PBEsol gives the band of the O-H stretch of OH bonded to Hf (the lower in wavenumber of 2 such; one mode per cell) at the reacting site before the step O-HfCl(OH)2* + H2O → O-Hf(OH)3* + HCl (earlier: HfCl4 binds at O-H and loses Cl as HCl, then H2O replaces the grafted group's Cl with OH, releasing HCl (twice)) on Q³ α-cristobalite SiO2(101) surface (4.9 SiOH nm⁻²) (1.6 nm² surface cell) an average length of the bonds undergoing the stretching vibration of 0.973 Å.